First-principles data

densified SiO2 glass, reaction Si-O + NH3 → Si-NH2 + H-O of one molecule with one Si-O bond, lowest value found among bonds of this type
functional: PBE0-D3(BJ) on r2SCAN+rVV10 geometries
remark: barely checked against measurements; the glass is a bond-switching model; probably about 0.2 eV too low, to judge by coupled cluster on molecules
saddle-point energy (isolated molecule + pristine glass taken as zero): 0.21 eV